[AFQMC on cohesion (with the RPA's size correction)] B2O6ScY (R-3): AFQMC cohesive energy = 7.06 eV atom⁻¹, fraction of the cohesive energy due to electron correlation = 26 %
[AFQMC on cohesion (with the RPA's size correction)] AgAlO2 (I-42d): AFQMC cohesive energy = 5.12 eV atom⁻¹, fraction of the cohesive energy due to electron correlation = 34 %
[AFQMC on cohesion (with the RPA's size correction)] CaZn2F6 (P-31m): AFQMC cohesive energy = 4.20 eV atom⁻¹, fraction of the cohesive energy due to electron correlation = 25 %
[AFQMC on cohesion (with the RPA's size correction)] layered perovskite O4Sr2Ti: AFQMC cohesive energy = 5.99 eV atom⁻¹, fraction of the cohesive energy due to electron correlation = 37 %
[AFQMC on cohesion (with the RPA's size correction)] Al2MgSe3Te (P1): AFQMC cohesive energy = 3.79 eV atom⁻¹, fraction of the cohesive energy due to electron correlation = 35 %
[AFQMC on cohesion (with the RPA's size correction)] BC3K2N3 (Fdd2): AFQMC cohesive energy = 5.27 eV atom⁻¹, fraction of the cohesive energy due to electron correlation = 35 %
[AFQMC on cohesion (with the RPA's size correction)] CaN2Ti (Pmmn): AFQMC cohesive energy = 5.51 eV atom⁻¹, fraction of the cohesive energy due to electron correlation = 50 %
[AFQMC on cohesion (with the RPA's size correction)] Be3N4W (I-42m): AFQMC cohesive energy = 5.78 eV atom⁻¹, fraction of the cohesive energy due to electron correlation = 43 %
[AFQMC on cohesion (with the RPA's size correction)] ilmenite AgSbO3 (R-3): AFQMC cohesive energy = 3.90 eV atom⁻¹, fraction of the cohesive energy due to electron correlation = 56 %
[AFQMC on cohesion (with the RPA's size correction)] LiBe4P3 (Cm): AFQMC cohesive energy = 3.74 eV atom⁻¹, fraction of the cohesive energy due to electron correlation = 37 %
[AFQMC on cohesion (with the RPA's size correction)] AlBLi2O4 (I-4): AFQMC cohesive energy = 5.77 eV atom⁻¹, fraction of the cohesive energy due to electron correlation = 29 %
[AFQMC on cohesion (with the RPA's size correction)] Ag2BiIO6 (R3): AFQMC cohesive energy = 3.10 eV atom⁻¹, fraction of the cohesive energy due to electron correlation = 77 %
[AFQMC on cohesion (with the RPA's size correction)] MgZn2GaN3 (R3m): AFQMC cohesive energy = 3.55 eV atom⁻¹, fraction of the cohesive energy due to electron correlation = 52 %
[AFQMC on cohesion (with the RPA's size correction)] B2CO (Pmn21): AFQMC cohesive energy = 6.61 eV atom⁻¹, fraction of the cohesive energy due to electron correlation = 27 %
[AFQMC on cohesion (with the RPA's size correction)] N2SSe2Y4 (C2/m): AFQMC cohesive energy = 6.08 eV atom⁻¹, fraction of the cohesive energy due to electron correlation = 31 %
[AFQMC on cohesion (with the RPA's size correction)] HgNa2O2 (I4/mmm): AFQMC cohesive energy = 2.84 eV atom⁻¹, fraction of the cohesive energy due to electron correlation = 56 %
[AFQMC on cohesion (with the RPA's size correction)] SrCd2O3 (Immm): AFQMC cohesive energy = 3.87 eV atom⁻¹, fraction of the cohesive energy due to electron correlation = 46 %
[AFQMC on cohesion (with the RPA's size correction)] BaCdFP (R-3m): AFQMC cohesive energy = 3.80 eV atom⁻¹, fraction of the cohesive energy due to electron correlation = 36 %
[AFQMC on cohesion (with the RPA's size correction)] Be3O4Si (C222): AFQMC cohesive energy = 5.93 eV atom⁻¹, fraction of the cohesive energy due to electron correlation = 27 %
[AFQMC on cohesion (with the RPA's size correction)] Ga2Se2Te (I41md): AFQMC cohesive energy = 3.31 eV atom⁻¹, fraction of the cohesive energy due to electron correlation = 45 %
[AFQMC on cohesion (with the RPA's size correction)] LiSbSe2 (Cm): AFQMC cohesive energy = 3.06 eV atom⁻¹, fraction of the cohesive energy due to electron correlation = 56 %
[AFQMC on cohesion (with the RPA's size correction)] alpha-Ga2O3: AFQMC cohesive energy = 4.95 eV atom⁻¹, fraction of the cohesive energy due to electron correlation = 39 % [experiment: Ga2O3 (C2/m): cohesive energy = 4.94 eV per atom (heats of formation)]
[AFQMC on cohesion (with the RPA's size correction)] O7Y2Zr2 (P1): AFQMC cohesive energy = 7.47 eV atom⁻¹, fraction of the cohesive energy due to electron correlation = 30 %
[AFQMC on cohesion (with the RPA's size correction)] Mg2ZnO3 (Immm): AFQMC cohesive energy = 4.69 eV atom⁻¹, fraction of the cohesive energy due to electron correlation = 33 %